First-principles data

Within r2SCAN meta-GGA, Li4Al3Ge3O12Cl (space group P-43n) is found to have a rms displacement along one axis at 298 K (Li) of 0.123 Å, a rms displacement along one axis at 298 K (Al) of 0.081 Å, a rms displacement along one axis at 298 K (Ge) of 0.078 Å, a rms displacement along one axis at 298 K (O) of 0.095 Å and a rms displacement along one axis at 298 K (Cl) of 0.141 Å.

K<sub>2</sub>Na<sub>4</sub>Be<sub>2</sub>O<sub>5</sub> (space group P4<sub>2</sub>/mnm, no. 136) was studied in r2SCAN meta-GGA, where its rms displacement along one axis at 298 K (K) equals 0.124 Å, its rms displacement along one axis at 298 K (Na) equals 0.110 Å, its rms displacement along one axis at 298 K (Be) equals 0.089 Å and its rms displacement along one axis at 298 K (O) equals 0.103 Å.

Within r2SCAN+U, olivine-type cobalt(III) phosphate is found to have a rms displacement along one axis at 298 K (Co) of 0.073 Å, a rms displacement along one axis at 298 K (P) of 0.067 Å and a rms displacement along one axis at 298 K (O) of 0.084 Å.

NH<sub>4</sub>(HF)<sub>4</sub>F (space group I4<sub>1</sub>/a, no. 88) was studied in r2SCAN+rVV10, where its rms displacement along one axis at 298 K (N) equals 0.181 Å, its rms displacement along one axis at 298 K (H) equals 0.227 Å and its rms displacement along one axis at 298 K (F) equals 0.207 Å.